Simulation summary

Formula & Space group & System & Theory & Remark & Surface energy [J m-2] \\
\hline
PtCu$_{6}$(10-11) surface & R-3 & 12.9 Å film & MEAM (force field) & - & 1.41 \\
Mo3CoNi2Si3 & Imm2 & (010) surface, 6.1 Å film & LDA & doubtful: it includes the strain energy of another functional's geometry & 2.32 \\